DFT results

1. Pb<sub>3</sub>HfF<sub>10</sub> (lead hafnium fluoride) (Pmmm): DFT-PBE lattice parameter a 3.822 Å, lattice parameter b 6.923 Å, unit-cell parameter c 7.670 Å, ρ 8.101 g cm⁻³, mean NN distance 2.349 Å
2. Ag-In compound AgIn (P-6m2), +2% equibiaxial strain in (11-20): DFT-PBEsol lattice parameter a 3.211 Å, unit-cell parameter c 4.613 Å, ρ 9.245 g cm⁻³, mean NN distance 2.932 Å, shortest Ag–neighbor distance in the first coordination shell 2.932 Å, maximum first-shell Ag–neighbour separation r<sub>max</sub> 3.211 Å
3. TiBaO<sub>2</sub>S (Pmm2): DFT-PBEsol lattice parameter a 3.708 Å, lattice parameter b 4.769 Å, unit-cell parameter c 4.888 Å, ρ 4.789 g cm⁻³, mean NN distance 2.165 Å, shortest Ba–neighbor distance in the first coordination shell 3.009 Å
4. Al2PSb (R3m): DFT-PBE lattice parameter a 4.139 Å, unit-cell parameter c 20.39 Å, ρ 3.403 g cm⁻³, mean NN distance 2.468 Å, shortest Sb–neighbor distance in the first coordination shell 2.607 Å, maximum first-shell Sb–neighbour separation r<sub>max</sub> 2.677 Å
5. Co<sub>6</sub>ZrGe<sub>3</sub>Si<sub>3</sub> (P-6m2), +0.8% uniaxial strain parallel to [1-100]: DFT (r2SCAN) lattice parameter a 4.976 Å, unit-cell parameter c 7.539 Å, ρ 7.710 g cm⁻³, mean NN distance 2.373 Å, shortest Zr–neighbor distance in the first coordination shell 2.571 Å, maximum first-shell Zr–neighbour separation r<sub>max</sub> 3.104 Å
6. hcp Co, 15 GPa: DFT-PBEsol lattice parameter a 2.413 Å, unit-cell parameter c 3.898 Å, ρ 9.958 g cm⁻³, mean NN distance 2.396 Å, shortest Co–neighbor distance in the first coordination shell 2.396 Å, maximum first-shell Co–neighbour separation r<sub>max</sub> 2.413 Å; vs measured: Co (hcp, P63/mmc) at ambient pressure: a = 2.51, c = 4.068 Å (298 K); Co (hexagonal, P63/mmc) at ambient pressure: density = 8.9 g/cm³ (298 K)
7. TaNb<sub>2</sub>VC<sub>2</sub> (tantalum niobium vanadium carbide) (Cm): DFT-PBE lattice parameter a 11.02 Å, lattice parameter b 3.097 Å, unit-cell parameter c 5.295 Å, ρ 9.142 g cm⁻³, mean NN distance 2.124 Å, cell angle beta (conventional cell) 117.4 °
8. Sn<sub>2</sub>BaPAs (P4mm), 3 GPa: DFT (r2SCAN) lattice parameter a 5.049 Å, unit-cell parameter c 6.207 Å, ρ 5.044 g cm⁻³, mean NN distance 2.729 Å, shortest Ba–neighbor distance in the first coordination shell 2.984 Å, maximum first-shell Ba–neighbour separation r<sub>max</sub> 3.222 Å
9. Si<sub>2</sub>CGe (P3m1), +0.5% equibiaxial strain in (0001): DFT-PBEsol lattice parameter a 3.395 Å, unit-cell parameter c 18.00 Å, ρ 3.906 g cm⁻³, mean NN distance 2.054 Å, shortest C–neighbor distance in the first coordination shell 1.892 Å, maximum first-shell C–neighbour separation r<sub>max</sub> 2.033 Å
10. Ag-Cu-Al compound AgCuAl (Imm2), 6 GPa: DFT-PBEsol lattice parameter a 2.981 Å, lattice parameter b 3.191 Å, unit-cell parameter c 8.547 Å, ρ 8.103 g cm⁻³, mean NN distance 2.558 Å, shortest Ag–neighbor distance in the first coordination shell 2.658 Å
11. WMo3N4 (P2/m), +1.2% biaxial strain in the (010) plane: DFT (r2SCAN) lattice parameter a 4.985 Å, lattice parameter b 2.822 Å, unit-cell parameter c 5.764 Å, ρ 10.80 g cm⁻³, mean NN distance 2.179 Å, shortest Mo–neighbor distance in the first coordination shell 2.183 Å
12. CaMgS<sub>2</sub> (calcium magnesium sulfide) (R-3m): DFT-PBEsol lattice parameter a 3.827 Å, unit-cell parameter c 18.70 Å, ρ 2.699 g cm⁻³, mean NN distance 2.670 Å
13. GaAl<sub>2</sub>BNP<sub>3</sub> (Amm2): DFT-PBEsol lattice parameter a 3.476 Å, lattice parameter b 7.090 Å, unit-cell parameter c 10.08 Å, ρ 3.227 g cm⁻³, mean NN distance 1.962 Å
14. Co-Pd compound Co<sub>3</sub>Pd (Imm2), -2% uniaxial strain parallel to [100]: DFT-PBEsol lattice parameter a 2.517 Å, lattice parameter b 8.225 Å, unit-cell parameter c 4.427 Å, ρ 10.26 g cm⁻³, mean NN distance 2.482 Å, shortest Pd–neighbor distance in the first coordination shell 2.511 Å
15. CdZn5O6 (P3m1): DFT-PBE lattice parameter a 3.331 Å, unit-cell parameter c 16.36 Å, ρ 5.653 g cm⁻³, mean NN distance 2.013 Å, shortest Cd–neighbor distance in the first coordination shell 2.170 Å, maximum first-shell Cd–neighbour separation r<sub>max</sub> 2.245 Å
16. Zn<sub>3</sub>PSb (Pmm2), -1.2% equibiaxial strain in (001): DFT-PBEsol lattice parameter a 3.903 Å, lattice parameter b 4.119 Å, unit-cell parameter c 6.319 Å, ρ 5.703 g cm⁻³, mean NN distance 2.480 Å, shortest Sb–neighbor distance in the first coordination shell 2.645 Å